First-principles data

## zirconium titanium carbide (Zr2TiC2) [P-3m1, trigonal]
r2SCAN+rVV10 results
calculated density: 5.89 g cm⁻³
formation energy with respect to competing phases: 107 meV/atom
cohesive energy of the solid: 7.26 eV atom⁻¹
Fermi-level density of states: 0.45 per eV per atom

## Cs-Hg compound Cs2Hg [R-3m, rhombohedral]
vdW-DF-cx results
calculated density: 3.77 g cm⁻³
Fermi-level density of states: 0.564 per eV per atom

## nickel gallium silicide (Ni4GaSi7) [I4_1/a, tetragonal]
r²SCAN results
calculated density: 5.29 g cm⁻³
formation energy with respect to competing phases: -11 meV/atom
cohesive energy of the solid: 4.89 eV atom⁻¹
Fermi-level density of states: 0.22 per eV per atom

## Sr-Au compound Sr4Au7 [R-3m, rhombohedral]
r2SCAN+rVV10 results
volume: 26.1 Å³ per atom

## Cu2Ta2W2O11Te2 [I4/mmm]
r²SCAN results
formation enthalpy: -2.02 eV atom⁻¹

## wurtzite BeS [P63mc], Li on Be's site
the study of a defect (r2SCAN+rVV10, along one configuration coordinate) results
defect emission linewidth (FWHM) at T = 300 K: 0.39 eV
defect Huang-Rhys factor S: 5.1

## Sc-Hf-Ni compound ScHf3Ni12 [Im-3m, cubic], double counting: fixed, kelvin: 600, wavelength: 633
r2SCAN+DMFT at 600 K with a fixed double counting results
paramagnetic gap from the DMFT optics calculation: 0.0 eV
reflectivity at 633 nm (DMFT): 62 %

## strontium nickel oxide (Sr4Ni3O10) [P2_1/c, monoclinic]
HSE results
theoretical smallest direct gap: 2.26 eV

## TiGeO4 [P2/c, monoclinic]
DD-r2SCANH with spin-orbit coupling results
theoretical bandgap: 4.39 eV

## Mg-Mn-Ga compound MgMnGa2 [P4/mmm, tetragonal], (001) surface plane
r²SCAN results
surface energy: 0.99 J/m²

## MgSi20As24 [C2/m]
HSE results
theoretical bandgap: 1.05 eV

## Zn5Si28P4 [P2/m, monoclinic]
r2SCAN+rVV10 results
calculated density: 2.66 g cm⁻³
cohesive energy of the solid: 4.27 eV atom⁻¹

## Ba2As2O7 [Pnma, orthorhombic]
HSE results
theoretical smallest direct gap: 5.67 eV
calculated density: 4.48 g cm⁻³
formation energy with respect to competing phases: -19 meV/atom

## titanium vanadium silicide (TiVSi) [P-62m, hexagonal]
GGA-PBEsol results
compression modulus: 173 GPa

## Hf9N8Te8(0001) surface [R-3m, rhombohedral]
r²SCAN results
surface energy: 0.48 J/m²

## calcium platinum silicide (Ca2PtSi3) [P6/mmm, hexagonal]
r²SCAN results
net spin moment: 0.00 μB/atom